Computed values

According to DFT (PBEsol), the point defect Sn_In in Nb2Ir2In [P4/mbm] (1-in-6 replacement) has a density of states within about 0.4 eV of the Fermi energy of 0.516 states/eV per atom.
According to MACE-MPA-0 (machine-learned potential), TiCr5Si2 [P-4m2] has a bulk elastic modulus of 219 GPa.
According to DFT-LDA, a two-dimensional crystal of MgI2 [R-3m] (1L nanosheet) has a calculated min. direct gap of 3.900 eV.
At the r2SCAN meta-GGA level, the (10-10) face of Sc3Ru3BP2 [P-62m] (16.9 Å thick film) shows a mean nearest-neighbour distance of 2.441 Å, a z_max − z_min of the slab's atomic positions of 15.60 Å and a separation of the closest pair of atoms of 2.273 Å.